First-principles data

Within RPBE on r2SCAN geometries, a substitutional tantalum impurity at the titanium site in titanium monosilicide (TiSi) (Pnma, #62) (remark: not checked against measurements) is found to have a heat of solution of tantalum (references: bulk Ta and bulk Ti) of 0.49 eV. Within PBEsol on r2SCAN geometries, a substitutional indium impurity at the titanium site in RuTi (Pm-3m, #221) (rich limits set by the pure elements or spontaneous vacancies, ignoring other compounds) (remark: not checked against measurements) is found to have an In impurity formation energy in the Ru-rich limit, referenced to bulk In of -0.23 eV and an In impurity formation energy in the Ti-rich limit, referenced to bulk In of 1.28 eV. Interstitial V in Nb2N (P-31m) was studied in PBEsol on r2SCAN geometries (remark: not checked against measurements; it pushes an atom of N off its site), where its V defect formation energy (reference: elemental bulk V) equals 5.74 eV. Within RPBE on r2SCAN geometries, a substitutional sodium impurity at the silicon site in titanium silicocarbide (Ti₃SiC₂) (P6₃/mmc, #194) (remark: not checked against measurements) is found to have a heat of solution of sodium (references: bulk Na and bulk Si) of 2.84 eV. Within PBEsol on r2SCAN geometries, a substitutional beryllium impurity at the silicon site in trimolybdenum silicide (Mo₃Si) (Pm-3n, #223) (remark: not checked against measurements) is found to have a heat of solution of beryllium (references: bulk Be and bulk Si) of 1.08 eV. Within PBEsol on rescaled r2SCAN geometries, carbon trapped by the tantalum vacancy in tantalum disilicide (TaSi₂) (P6₂22, #180) (C next to 4 Si, including the vacancy's formation, C taken from CH4 with release of H2, removed Ta referred to the pure element) (remark: not checked against measurements) is found to have a solution energy without ZPE correction of 7.01 eV and a solution energy including r2SCAN zero-point energy of 6.47 eV. A platinum interstitial defect in tantalum mononitride (TaN) (P-62m, #189) was studied in optB86b-vdW on r2SCAN geometries (remark: not checked against measurements; may not be converged with the cell's size; it pushes an atom of N off its site), where its Pt defect formation energy (reference: elemental bulk Pt) equals 7.49 eV. Within PBEsol on r2SCAN geometries, Sb on Ti's site in TiC (Fm-3m) (rich limits set by the pure elements or spontaneous vacancies, ignoring other compounds) (remark: not checked against measurements) is found to have a Sb impurity formation energy in the Ti-rich limit, referenced to bulk Sb of 5.76 eV and a Sb impurity formation energy in the C-rich limit, referenced to bulk Sb of 5.09 eV.